DFT results

[LAK] rhombohedral Na2PdO6 (space group R-3) (remark: doubtful): electron effective mass = 0.59 electron masses
[GFN1-xTB (tight binding)] trigonal InGa5As6 (space group P3m1), ε_[0001] = -2%, uniaxial: volume = 24.0 Å³ per atom
[PBEsol] monoclinic Co3Cu2 (space group C2/m), +0.8% biaxial strain parallel to (100): lattice constant a = 7.874 Å, lattice constant b = 3.525 Å, lattice constant c = 5.605 Å, density = 9.236 g/cm³, mean distance to the nearest neighbour = 2.439 Å, shortest distance from Co to its first shell of neighbours = 2.407 Å
[PBEsol] orthorhombic MnFe7 (space group Cmmm), +1% (010) biaxial strain, out-of-plane dimension fixed: mean distance to the nearest neighbour = 2.414 Å, shortest distance from Mn to its first shell of neighbours = 2.414 Å, longest distance from Mn to its first shell of neighbours = 2.428 Å
[PW91] hexagonal ZrTiInN (space group P-6m2), -0.75% biaxial strain parallel to (0001): density of states within about 0.2 eV of the Fermi level = 0.492 states/eV per atom
[mBJ] monoclinic GeSiO4 (space group P21), +1.6% [001] uniaxial strain, lateral dimensions fixed: calculated smallest direct gap = 6.872 eV
[PBE] hexagonal Ba2Mn2Sb2O (space group P63/mmc) (remark: not the ground state; doubtful: it includes the strain energy of another functional's geometry): formation energy = -0.95 eV per atom
[MACE-MPA-0 (machine-learned potential)] orthorhombic Ta3W5 (space group Pmmm): bulk modulus = 322 GPa